{"formula": "hexagonal MoSeTe", "sg": "P-6m2", "xc": "GW (G0W0@PBE)", "calculated E_gap [eV]": 0.86}
{"formula": "orthorhombic Al4P3As", "sg": "Amm2", "case": "+2.4% strain applied along the [010] axis", "xc": "rSCAN", "calculated E_gap [eV]": 1.63}